compound & case & theory & remark & result \\
\hline
gas-phase dissociative electron attachment e⁻ + TiCl3(OPh) → TiCl3⁻ + OPh & - & B2GP-PLYP-D3(BJ)//ωB97X-D3(BJ) & not checked against measurements; spin-contaminated & thermochemical threshold at 0 K 1.70 eV \\
the reaction SiHOC(CF3)(CHC(CF3)(O))* → hfac* + SiH* on Rh(211) & hfac: hexafluoroacetylacetonate & RPBE//rev-vdW-DF2 & not checked against measurements & energy of reaction with all species adsorbed separately -0.09 eV \\
electron-impact ion-pair formation from gas-phase WO$_2$S giving WO$_2$⁺ and S⁻ & - & B2GP-PLYP-D3(BJ)//ωB97X-D3(BJ) & not checked against measurements & thermochemical threshold at 0 K 11.23 eV \\
atomic F adsorbed on amorphous Al2O3 with 7.2 F per nm² & coverage 0.90 per nm² & rev-vdW-DF2//r2SCAN+rVV10 & not checked against measurements; one small patch, and a learned potential made the glass; the surface is metastable, as it has a lower form; a bond of the surface opens & adsorption energy E$_{ads}$ (negative = exothermic) -2.77 eV; adsorption energy relative to ½ F$_2$ -1.59 eV \\
N in place of O at the 180° domain wall on (010) in polar orthorhombic (Pca21) HfO2 & with the tetragonal pattern reversed and the polar layers in register, which is locally Pbca, charge -1, defect at (0.25, 0.25, 0.25) of the non-polar parent's cell, 4-fold O site, one defect per 53 Å² of wall & LDA on r2SCAN+rVV10 geometries & not checked against measurements; uncorrected for its images' field, which can attract the wall & energy of attraction between the defect and the domain wall (negative if they repel) 0.007 eV; absolute domain-to-domain energy difference of the defect 0.000 eV \\
the aqueous conversion of [Pb(NO3)(OH)(H2O)2] (roughly square pyramidal, singlet, ligand bound by 2 O) to [Pb(NO3)(OH)(H2O)] (seesaw, singlet, ligand bound by 2 O) & balanced by liquid water; ligand, in any protonation state: nitrate & PBE0-D3(BJ)/SMD//B3LYP-D4 with no outer waters & not checked against measurements & ΔG⦵ at 25 °C -7.2 kJ mol⁻¹ \\
monoclinic HfO2(010) between TiN(001) electrodes with 3.7 more O per nm² & Ti atom (bonded to 1 O at 1.95 Å, 4 N at 2.04 to 2.26 Å and 1 C at 2.08 Å; bonded to the added C; in the electrode's outer plane) at C on N's site (in the electrode's outer plane) in a stack & PBEsol ΔSCF on r2SCAN geometries & atoms' shifts narrowly missed their lab check; one small model of the interface & Ti 2p3/2 BE (vs. E$_F$, calibrated to one measured line) 456.06 eV; E$_B$(Ti 2p) − mean E$_B$(Ti 2p, defect-free electrode interior) 0.63 eV; Ti 2p initial-state shift with respect to the average binding energy in the electrode interior of the defect-free stack 0.52 eV; Ti 2p final-state shift vs. the mean peak position in the electrode interior in the absence of the defect 0.11 eV \\
gas-phase ion-pair formation e⁻ + ScCl2(OiPr) → ScCl2⁻ + OiPr⁺ (rearranged) + e⁻ & - & ωB97M-V//ωB97X-D3(BJ) & not checked against measurements & thermochemical threshold at 0 K 9.06 eV \\